DFT results

crystal; system; method; calculated band gap [eV]
MoO3 (molybdenum(VI) oxide); 2D sheet, ε_biax = +0.75% in plane; HSE06@PBE; 3.37